Simulation summary

crystal & space group & case & theory & remark & result \\
\hline
adsorbed cobalt cluster of 5 atoms on single-layer MoTe2 & - & lowest flat-lying form & r2SCAN+rVV10 & the flat form isn't level & minimum Co–Co distance within the cluster 2.19 Å; shortest distance to a surface Te atom 2.36 Å; Q_Bader of the cluster 0.19 e; cluster net spin magnetic moment from Hirshfeld analysis 7.3 μ_B; E_adh (vs. isolated cluster at its as-adsorbed geometry, positive if bound) 4.24 eV \\
bare Co(0001) & - & ordered monolayer of the thiol C11H25NS (R-SH → RS* + ½ H2, R = 11-aminoundecyl) & r2SCAN+rVV10 on rev-vdW-DF2 geometries & not checked against measurements; a small difference, which magnifies errors & reaction energy per additional molecule as coverage goes from 3.81 to 4.76 nm⁻² (negative if favourable) -2.6 eV; reaction energy per additional molecule as coverage goes from 4.76 to 5.44 nm⁻² (negative if favourable) -2.9 eV \\
α-Al2O3 & R-3c & Rh on Al's site, charge +1, spin 1/2, about C1 symmetry & r2SCAN on HSE06 geometries & - & summed spin population Σρ(Al) 0.01 electrons; summed spin population Σρ(O) 0.33 electrons; summed spin population Σρ(Rh) 0.66 electrons \\
baddeleyite-type hafnia & - & (Li_i + Ti_Hf) complex, net spin 0 μB at charge +1 and 1 μB at charge 0 & HISS & such values missed their lab check & vertical emission energy for radiative electron capture at charge state +1 1.79 eV; vertical optical ionization energy, electron to the conduction band, initial charge state 0 4.16 eV \\
amorphous SiO2 of ordinary density, built by bond switching & - & reaction Si-O + H2 → Si-H + H-O of one molecule with one Si-O bond, at one 1.61 Å bond picked as typical, with the attacked Si bonded to 4 O, and the leaving O to 2 Si at an angle of 146° to the bond & r2SCAN on r2SCAN+rVV10 geometries & barely checked against measurements; the glass is a bond-switching model; probably about 0.2 eV too low, to judge by coupled cluster on molecules & TS energy (relative to the isolated molecule and bare glass) 2.62 eV; E_act with respect to the molecule's most favorable state next to the bond 2.45 eV \\
iridium & Fm-3m, no. 225 & S randomly substituted for Ir, 12.0 per 100 lattice sites, atoms at rest, averaged over directions & r2SCAN + Kubo-Greenwood on PBEsol geometries & many defects may have changed form on relaxing; not fully relaxed & ρ_res 56.3 uOhm cm; residual resistivity per unit defect concentration 4.7 μΩ cm per % of sites \\
h-boron nitride & P63/mmc, no. 194 & B_N, at the measured lattice, charge -1, spin 1/2, about C3v symmetry, nucleus: B with 2 N at 1.46 Å and 1 B at 1.57 Å, 1.57 Å from the atom with the most spin, mean of 3 alike & HSE06 hybrid DFT & in a test radical the isotropic part was over 25% off the all-electron value & smallest-magnitude ¹¹B A-tensor principal component -2.58 MHz; middle ¹¹B hyperfine tensor eigenvalue (ordered by magnitude) -18.5 MHz; boron-11 HFC principal value (largest in magnitude) -20.5 MHz; core polarisation term of the ¹¹B isotropic HFCC -6.03 MHz \\
the aqueous cleavage of the Si-N bond of Si(NH2)F2-N(SiH3)2 (a cluster model of silicon nitride) by HF2⁻ with NH4⁺ & - & 3 further explicit waters, etchant at 1 mol/L, its parts already together, associative path & B3LYP-D4/C-PCM & this method missed its lab check; probably overstates the barrier, as another protonated group would leave first; ωB97M-V's Si-N barriers are far below those from measured etch rates & ΔG(lower → upper point) at T = 25 °C using the barrier-determining pair from ωB97M-V 41.0 kJ/mol \\